We ran r²SCAN on CrHfN₄VZr (Pmm2) (remark: doubtful: the cell and its end members may not have kept one structure) and found that its mixing energy relative to Hf₂ZrCrN₄ and V₂ZrCrN₄ in the Pmmm structure is -47.72 meV atom⁻¹.